Calculated properties

| Compound | Case | Method | Remark | Log10 of the reverse rate constant in s⁻¹ (400 °C) | Log10 of the reaction probability per collision (400 °C) |
|---|---|---|---|---|---|
| W (110), bare | reaction MoCl5 → MoCl4* + Cl* at a full inhibitor layer of 1,3-diisopropylimidazol-2-ylidene (bound by IiPr → C9H15N2* + ½ H2; 1.3 per nm²), less one molecule per cell,, surface cell area 1.48 nm², p = 10 Pa | transition-state theory on r2SCAN+rVV10 | not checked against measurements; from a constrained structure, not a true saddle; with estimated vibrations | 11.2 | 0.0 |